We ran M06-2X on 2H-CuAlO2 [P63/mmc] and found that its computed widest gap near the Fermi level is 7.392 eV and its computed gap between filled and empty levels is 7.392 eV.